- amorphous Sr0.8Lu0.2O1.1 on GaN: r²SCAN (remark: a learned potential made the glass) density ρ of the insulating film 5.09 g/cm^3, electronic dielectric constant of the gate insulator 3.30
- Hf0.3Si0.7O2–4H-SiC interface: r²SCAN (remark: a learned potential made the glass) density ρ of the insulating film 3.71 g/cm^3, electronic dielectric constant of the gate insulator 2.46